Calculated properties

formula; space group; measured; theory; result
Tl2SnF6; P-3m1; -; HSE06; computed minimum direct band gap 5.55 eV
hexagonal AlCsF₄; P6̄2m; -; HSE06; computed minimum direct band gap 9.38 eV
gamma-SnF2; P41212; -; HSE06; computed minimum direct band gap 4.86 eV
defect chalcopyrite CdAl2Te4; I-4; density 5.1 g/cm³ (defect chalcopyrite, structure uncertain); HSE06+D3; "computed minimum direct band gap 2.66 eV; theoretical density 5.23 g/cc; E_hull (compound itself excluded from the hull) -25 meV per atom"
Mg2IrH7; Fm-3m; -; HSE06; computed minimum direct band gap 3.12 eV
monoclinic RhSr₂SbO₆; P2₁/c; -; r2SCAN+rVV10; computed minimum direct band gap 0.85 eV
orthorhombic AlTlSi₂As₄; Ima2; -; HSE06+D3; "computed minimum direct band gap 1.43 eV; theoretical density 4.69 g/cc; E_hull (compound itself excluded from the hull) 185 meV per atom"
Sb2Se3; P21/c; Sb2Se3 (orthorhombic, Pnma): smallest direct gap 1.17 eV (298 K); HSE06; computed minimum direct band gap 1.62 eV